HSE06 on r²SCAN geometries predicts that an In atom (bonded to 6 O at 2.09 to 2.25 Å) in InGaZnO₄ with an amorphous structure (pristine structure from quench run 3) (remark: such values missed their lab check, which had only other elements; a learned potential made the glass) has a ¹¹⁵In quadrupolar coupling constant C_Q of 231 MHz.